a C dangling bond (backed by three C, a C on a Si site of the top layer) with As in place of the C near the interface of SiO2 on the polar faces of 4H-SiC (model 4), 1.1 Å into the 4H-SiC from interface 1, the Si face, (0001), of 4H-SiC against SiO2 | HSE06 (remark: one site in one model) | net magnetic moment (spin only) in charge state +1 1 Bohr magnetons | shortest bond length of the As atom, to C, charge state +1 1.922 Å | Q(As) from IAO analysis, charge state +1 0.97 e | peak single-atom spin from Hirshfeld population analysis, on As, in the +1 charge state 0.51 Bohr magnetons
an O dangling bond (backed by one Ge) with added H near the interface of GeO2 on Ge(001), 5.0 Å into the amorphous GeO2 from interface 2 | HSE06 (remark: one site in one model) | net magnetic moment (spin only) in charge state 0 0.00 Bohr magnetons
interstitial H near the interface of Si3N4 on the polar faces of GaN, 2.5 Å into the GaN from interface 2, the N face, (000-1), of GaN against Si3N4, bonded to 1 N at charge +1, bonded to 2 Ga at charge -1 | HSE06 (remark: one site in one model; the H stays a proton, with its electrons on the stack's own atoms) | net magnetic moment (spin only) in charge state 0 1 Bohr magnetons | shortest bond length of the H atom, to N, charge state 0 1.016 Å | Q(H) from IAO analysis, charge state 0 0.28 e | peak single-atom spin from Hirshfeld population analysis, on Ga, in the 0 charge state 0.32 Bohr magnetons
near-interface Ge vacancy in SiO2/Ge(001), depth 7.7 Å in Ge (interface 1), site coordinated by 4 Ge | HSE06 (remark: one site in one model) | net magnetic moment (spin only) in charge state -4 0.00 Bohr magnetons | closest Ge–Ge distance across the vacancy at charge -4 3.04 Å
H-decorated O vacancy near the interface of amorphous Al2O3 on amorphous SiO2, at a depth of 0.5 Å in amorphous Al2O3 from interface 2 | HSE06 (remark: one site in one model) | net magnetic moment (spin only) in charge state +1 0.00 Bohr magnetons | shortest bond length of the H atom, to Al, charge state +1 1.685 Å | Q(H) from IAO analysis, charge state +1 -0.29 e
interstitial H near the interface of amorphous Al2O3 on SnO(001), 4.9 Å from interface 2 in a-Al2O3, bonded to 1 O for q = +1 and to 2 Al for q = -1 | HSE06+D3(BJ) (remark: one site in one model) | net magnetic moment (spin only) in charge state +1 0.00 Bohr magnetons | shortest bond length of the H atom, to O, charge state +1 0.978 Å | Q(H) from IAO analysis, charge state +1 0.40 e
Ga vacancy near the interface between Al2O3 and In0.5Ga0.5As(110), interface 1 (Al2O3 on the upper (110) face of In0.5Ga0.5As), 1.0 Å into In0.5Ga0.5As, bonded to 3 As + 1 O | HSE06 (remark: one site in one model; the defect moves or rebonds away from this site) | net magnetic moment (spin only) in charge state +3 0.00 Bohr magnetons | min. O-As distance across vacancy (charge state +3) 1.93 Å
Al vacancy in the interfacial region of pseudomorphic Al0.5Ga0.5N on GaN(0001), 1.6 Å deep on the Al0.5Ga0.5N side of interface 1 with Ga-polar (0001) GaN, 4 N neighbours | HSE06 (remark: one site in one model; the defect moves or rebonds away from this site) | net magnetic moment (spin only) in charge state +4 1 Bohr magnetons | closest N–N distance across the vacancy at charge +4 1.26 Å | peak single-atom spin from Hirshfeld population analysis, on N, in the +4 charge state 0.75 Bohr magnetons